First-principles data

[PET-MAD-S 1.6 (machine-learned potential)] Ba3Sn5 (space group Cmcm), +3% biaxial strain in the (001) plane: total energy per atom referenced to zero strain = 10.70 meV/atom, mean biaxial stress (tension positive) = 1.501 GPa
[PET-MAD-S 1.6 (machine-learned potential)] Br4Fr3K (space group Cmmm), +1.5% uniaxial strain along [010] (remark: doubtful: it relaxed to a cell whose proportions differ from the given one's by over 8%): total energy per atom referenced to zero strain = 0.587 meV/atom, axial stress under uniaxial loading (tensile positive) = 0.259 GPa
[PET-OMat-S (machine-learned potential)] Ni5Cu2Au2 (space group Immm), +2% biaxial strain in the (001) plane, other dimensions held: total energy per atom referenced to zero strain = 11.45 meV/atom, mean biaxial stress (tension positive) = 6.929 GPa
[PET-OMat-S (machine-learned potential)] Co3Pt (space group Pm-3m), -2.4% biaxial strain in the (110) plane: total energy per atom referenced to zero strain = 24.76 meV/atom, mean biaxial stress (tension positive) = -15.52 GPa
[PBEsol] Fe4Ga2Ni (space group R-3m), -1.5% biaxial strain in the (0001) plane (remark: doubtful): total energy per atom referenced to zero strain = 7.646 meV/atom
[EAM (force field)] Ag2AuPt (space group R-3m), +1.2% uniaxial strain along [0001]: total energy per atom referenced to zero strain = 0.908 meV/atom, axial stress under uniaxial loading (tensile positive) = 1.497 GPa
[SevenNet-l3i5 (machine-learned potential)] N2STi2 (space group Cmc2_1), +2% uniaxial strain along [001], other dimensions held: total energy per atom referenced to zero strain = 1.517 meV/atom, axial stress under uniaxial loading (tensile positive) = 1.339 GPa
[r2SCAN] PdPt5Ta4 (space group P4/mmm), +1.5% uniaxial strain along [100] (remark: doubtful): total energy per atom referenced to zero strain = 3.375 meV/atom
[MACE-MPA-0 (machine-learned potential)] Ge2Ni2PdW (space group P4mm), +3.38% shear strain between [110] and [001]: total energy per atom referenced to zero strain = 2.318 meV/atom, shear stress component = 1.585 GPa
[PET-OMat-S (machine-learned potential)] Al3AsGa2Sb4 (space group Cm), +1% uniaxial strain along [010]: total energy per atom referenced to zero strain = 0.651 meV/atom, axial stress under uniaxial loading (tensile positive) = 0.735 GPa
[PBEsol] AsGaInP (space group Cm), +3% uniaxial strain along [001], other dimensions held: total energy per atom referenced to zero strain = 7.404 meV/atom, axial stress under uniaxial loading (tensile positive) = 3.289 GPa
[EAM (force field)] TaW7 (space group C2/m), -0.8% uniaxial strain along [100]: total energy per atom referenced to zero strain = 1.277 meV/atom, axial stress under uniaxial loading (tensile positive) = -3.195 GPa